{"compound": "β-Si3N4(0001) with 6.0 NH2 and 6.0 NH per nm²", "system": "reaction N-ZrCl(NH2)2* + NH3 → N-Zr(NH2)3* + HCl (co-reactant's ligand exchange; following N-H* + ZrCl4 → N-ZrCl3* + HCl and then N-ZrCl3* + NH3 → N-ZrCl2(NH2)* + HCl and then N-ZrCl2(NH2)* + NH3 → N-ZrCl(NH2)2* + HCl; the grafted Zr is bonded to one N and three NH2 of the surface), 1.50 nm² cell", "method": "transition-state theory on r²SCAN+rVV10", "remark": "this method missed its lab check on barriers; the products lie above the transition state", "base-10 logarithm of the forward reaction rate constant (s⁻¹) from the adsorbed complex at 300 °C": 5.2, "base-10 logarithm of the forward reaction rate constant (s⁻¹) from the adsorbed complex at 400 °C": 6.2}
{"compound": "InN (10-10) surface, otherwise clean", "system": "reaction Ga(C2H5)3(g) + NH2* → NH(Ga(C2H5)2)* + C2H6(g) (exchange with a surface group; the two bonds swap partners) at a surface In atom, neighbouring N atom carrying H, lateral cell area 1.61 nm²", "method": "transition-state theory on r²SCAN+rVV10", "remark": "not checked against measurements; a higher saddle may lie on the way; other bonds change too; the surface rearranged as it relaxed", "log₁₀ of the first-order rate constant for crossing the barrier from an intermediate, in s⁻¹, at 400 °C": -6.3, "log₁₀ of the first-order rate constant for crossing the barrier from an intermediate, in s⁻¹, at 550 °C": -2.7, "log₁₀ of the first-order rate constant for crossing the barrier from an intermediate, in s⁻¹, at 700 °C": -0.2}
{"compound": "Br-Si(111) surface with each top Si atom singly terminated", "system": "etch step (*Si)3SiBr + H2O(g) → (*Si)2SiBr(OH) + *SiH (H2O breaking the Si-Si back bond), 1.15 nm² supercell", "method": "transition-state theory on HSE06-D3(BJ)//r²SCAN+rVV10 with a ωB97M-V cluster correction", "remark": "r2SCAN+rVV10 missed its lab check on barriers; a higher saddle may lie on the way", "log10 k (k in s⁻¹, reaction from the adsorbed state, 25 °C)": -37.9}
{"compound": "otherwise clean Ge(111)-(2×2) with adatoms", "system": "reaction F* + H* → HF(g) (recombinative desorption) at an adatom and the nearest rest atom (Ge-F and Ge-H), surface cell area 1.66 nm²", "method": "transition-state theory on HSE06-D3(BJ)//r²SCAN+rVV10", "remark": "r2SCAN+rVV10 missed its lab check on barriers", "common logarithm of the reaction rate constant over the barrier (s⁻¹) at T = 300 °C": 0.9, "common logarithm of the reaction rate constant over the barrier (s⁻¹) at T = 400 °C": 2.8, "common logarithm of the reaction rate constant over the barrier (s⁻¹) at T = 500 °C": 4.1}
{"compound": "otherwise pristine Si(001)(2×1)", "system": "reaction F* + H* → HF(g) (recombinative desorption) at neighbouring atoms of two dimers in one row (Si-F and Ge-H), 2.36 nm² surface cell", "method": "transition-state theory on RPBE//r²SCAN+rVV10", "remark": "r2SCAN+rVV10 missed its lab check on barriers; the reference surface relaxed to a lower form", "decadic logarithm of the unimolecular rate constant in s⁻¹ for barrier crossing at 400 °C": -2.8, "decadic logarithm of the unimolecular rate constant in s⁻¹ for barrier crossing at 600 °C": 0.9, "decadic logarithm of the unimolecular rate constant in s⁻¹ for barrier crossing at 800 °C": 3.2, "decadic logarithm of the unimolecular rate constant in s⁻¹ for barrier crossing at 1000 °C": 4.8}
{"compound": "AlN(10-10), with one NH2 on each top Al and one H on each top N", "system": "reaction N-H* + N-Al(NH2)2* → (N)2Al(NH2)* + NH3 (condensation; following N-H* + AlMe3 → N-AlMe2* + CH4 and then N-AlMe2* + NH3 → N-AlMe(NH2)* + CH4 and then N-AlMe(NH2)* + NH3 → N-Al(NH2)2* + CH4; the grafted Al is bonded to one N and one NH2 of the surface), 0.93 nm² cell", "method": "transition-state theory on HSE06-D3(BJ)//r²SCAN+rVV10", "remark": "not checked against measurements; may be largely strain; the products lie above the transition state", "decadic logarithm of the unimolecular rate constant in s⁻¹ for barrier crossing at 100 °C": 6.0, "decadic logarithm of the unimolecular rate constant in s⁻¹ for barrier crossing at 200 °C": 7.5, "decadic logarithm of the unimolecular rate constant in s⁻¹ for barrier crossing at 300 °C": 8.4, "decadic logarithm of the unimolecular rate constant in s⁻¹ for barrier crossing at 400 °C": 9.1}
{"compound": "non-crystalline SiO₂ bearing 4.1 surface OH groups per nm²", "system": "reaction O-H* + SiMe(NMe2)3 → O-SiMe(NMe2)2* + HNMe2 (first ligand exchange), 1.45 nm² surface cell", "method": "transition-state theory on r²SCAN+rVV10", "remark": "this method missed its lab check on barriers; one patch of a glass that a learned potential made", "base-10 logarithm of the forward reaction rate constant (s⁻¹) from the adsorbed complex at 100 °C": 0.3, "base-10 logarithm of the forward reaction rate constant (s⁻¹) from the adsorbed complex at 200 °C": 3.0, "base-10 logarithm of the forward reaction rate constant (s⁻¹) from the adsorbed complex at 300 °C": 4.7, "base-10 logarithm of the forward reaction rate constant (s⁻¹) from the adsorbed complex at 400 °C": 5.9}
{"compound": "α-Al₂O₃(0001) hydroxylated to 15.3 bridging OH/nm²", "system": "reaction O-WF5* + H2O → O-WF4(OH)* + HF (co-reactant's ligand exchange; following O-H* + WF6 → O-WF5* + HF; the grafted W is bonded to one O of the surface), 1.37 nm² surface cell", "method": "transition-state theory on HSE06-D3(BJ)//r²SCAN+rVV10", "remark": "r2SCAN+rVV10 missed its lab check on barriers", "base-10 logarithm of the forward reaction rate constant (s⁻¹) from the adsorbed complex at 300 °C": 2.0, "base-10 logarithm of the forward reaction rate constant (s⁻¹) from the adsorbed complex at 400 °C": 3.3}
{"compound": "otherwise clean GaAs(110), strained by −3.0% in its plane", "system": "reaction CH3* + H* → CH4(g) (recombinative desorption) at two bonded surface atoms (Ga-CH3 and As-H), 1.27 nm² cell", "method": "transition-state theory on r²SCAN+rVV10", "remark": "this method missed its lab check on barriers; a higher saddle may lie on the way", "common logarithm of the reaction rate constant over the barrier (s⁻¹) at T = 400 °C": 2.1, "common logarithm of the reaction rate constant over the barrier (s⁻¹) at T = 550 °C": 4.1, "common logarithm of the reaction rate constant over the barrier (s⁻¹) at T = 700 °C": 5.5}
{"compound": "non-crystalline InGaZnO₄ with 6.9 surface OH per nm²", "system": "reaction O-H* + O-SiH2I* → (O)2SiH2* + HI (later ligand exchange; following O-H* + SiH2I2 → O-SiH2I* + HI; the grafted Si is bonded to one O of the surface), surface cell area 1.16 nm²", "method": "transition-state theory on r²SCAN+rVV10", "remark": "this method missed its lab check on barriers; one patch of a glass that a learned potential made; the forward barrier counts from a state in which a bond has already changed; the saddle may be that of another motion", "log₁₀ of the first-order rate constant for crossing the barrier from an intermediate, in s⁻¹, at 100 °C": 6.0, "log₁₀ of the first-order rate constant for crossing the barrier from an intermediate, in s⁻¹, at 200 °C": 7.5, "log₁₀ of the first-order rate constant for crossing the barrier from an intermediate, in s⁻¹, at 300 °C": 8.5, "log₁₀ of the first-order rate constant for crossing the barrier from an intermediate, in s⁻¹, at 400 °C": 9.2}
{"compound": "hydroxylated rutile SnO2(110), with 4.7 terminal OH and 4.7 bridging OH per nm²", "system": "reaction O-SnI3* + H2O → O-SnI2(OH)* + HI (co-reactant's ligand exchange; following O-H* + SnI4 → O-SnI3* + HI; the grafted Sn is bonded to one O and one OH of the surface), 1.29 nm² surface cell", "method": "transition-state theory on rev-vdW-DF2//r²SCAN+rVV10", "remark": "r2SCAN+rVV10 missed its lab check on barriers; sensitive to the slab's thickness; the products lie above the transition state; the saddle may be that of another motion", "base-10 logarithm of the forward reaction rate constant (s⁻¹) from the adsorbed complex at 300 °C": 4.8, "base-10 logarithm of the forward reaction rate constant (s⁻¹) from the adsorbed complex at 400 °C": 6.2}
{"compound": "bare monoclinic HfO2(-111)", "system": "reaction H2O → OH* + H* (dissociative adsorption), 1.31 nm² cell", "method": "transition-state theory on rev-vdW-DF2//r²SCAN+rVV10", "remark": "r2SCAN+rVV10 missed its lab check on barriers; a lower path may exist", "base-10 logarithm of the forward reaction rate constant (s⁻¹) from the adsorbed complex at 100 °C": 10.0, "base-10 logarithm of the forward reaction rate constant (s⁻¹) from the adsorbed complex at 200 °C": 10.7, "base-10 logarithm of the forward reaction rate constant (s⁻¹) from the adsorbed complex at 300 °C": 11.1, "base-10 logarithm of the forward reaction rate constant (s⁻¹) from the adsorbed complex at 400 °C": 11.3}